formula; symmetry; system; method; result
tantalum niobium molybdenum phosphide Ta2Nb2MoP5; P-6m2; Pb substitutional on Ta (Pb_Ta), substituted fraction x = 1/6; r²SCAN; "length of lattice vector a 3.332 Å; lattice parameter c 16.66 Å; avg. dopant–NN distance (6 neighbors) 2.724 Å; change in average atomic volume 2.775 %"
CdGa2Se2Te2; C2; Bi substitutional on Te (Bi_Te), substituted fraction x = 1/10; GAM; "net μ_spin per cell 0.998 μB; maximum local spin moment 0.310 μB"